Calculated properties

We ran HSE06 hybrid DFT on the (100) surface of InGa4P4Sb (space group Imm2) (6.0 Å film) and found that its theoretical bandgap is 1.05 eV.
We ran HSE06 hybrid DFT on the (010) Zr5FePt2 surface (space group #55) (film 10.3 angstroms in thickness) and found that its theoretical bandgap is 0.00 eV.
We ran HISS on the (100) Tl2MnSnTe4 surface (space group #121) (film 8.4 angstroms in thickness) (remark: not the ground state) and found that its theoretical bandgap is 1.56 eV.
We ran HISS on the (100) AcZnPO surface (space group #129) (film 14.3 angstroms in thickness) and found that its theoretical bandgap is 1.93 eV.
When the (110) Mg2FeGa3 surface (space group #63) (film 9.0 angstroms in thickness) is calculated with HSE06 hybrid DFT, the theoretical bandgap is 0.00 eV.
When the (010) Hf3Ti2In surface (space group #65) (film 13.2 angstroms in thickness) is calculated with DFT (PBEsol), the theoretical bandgap is 0.00 eV.
When Ag4TaNb3O12 (space group #229) is calculated with GW (G0W0@r2SCAN), the theoretical bandgap is 2.64 eV.
We ran HSE06 hybrid DFT on the (11-20) surface of CsTlTe (space group P3m1) (9.9 Å film) and found that its theoretical bandgap is 2.08 eV.